{"compound": "Ga4Al", "space_group": "P4/mmm", "method": "r2SCAN meta-GGA", "formation energy from the elements [eV/atom]": 0.09}
{"compound": "monoclinic RaSr5Se6", "space_group": "#12", "method": "r2SCAN+rVV10", "main component Vzz of the EFG tensor at Ra [×10²¹ V/m²]": 1.50, "(Vxx − Vyy)/Vzz at the Ra site": 0.61}
{"compound": "LaIrAsF", "space_group": "P4/nmm", "method": "r2SCAN meta-GGA", "magnitude of CQ(As) [MHz]": 69.2, "highest As NQR frequency [MHz]": 34.6, "main component Vzz of the EFG tensor at F [×10²¹ V/m²]": 0.99, "(Vxx − Vyy)/Vzz at the F site": 0.00}
{"compound": "orthorhombic BaCuScSe3", "space_group": "#63", "method": "r2SCAN meta-GGA", "B/G ratio": 1.72, "longitudinal sound velocity [km s⁻¹]": 4.20, "transverse wave speed cT [km s⁻¹]": 2.41, "mean acoustic wave velocity [km s⁻¹]": 2.67, "θ_Debye [K]": 275, "minimum phonon thermal conductivity [W/m·K]": 0.60}
{"compound": "monoclinic Cs3La2US6", "space_group": "#12", "method": "r2SCAN+rVV10", "largest spin magnetic moment in an atom-centered sphere [Bohr magnetons]": 2.57}
{"compound": "LaOs4B4", "space_group": "P42/n", "method": "r2SCAN meta-GGA", "elastic stiffness constant C16 [GPa]": 22.3}
{"compound": "orthorhombic Y2B4C", "space_group": "#71", "method": "r2SCAN meta-GGA", "reflectivity at 450 nm [%]": 39, "reflectivity at 550 nm [%]": 36, "reflectivity at 633 nm [%]": 47, "reflectivity at 650 nm [%]": 48}
{"compound": "monoclinic K5US5", "space_group": "#12", "method": "r2SCAN+rVV10", "atomic volume [Å3/atom]": 30.6}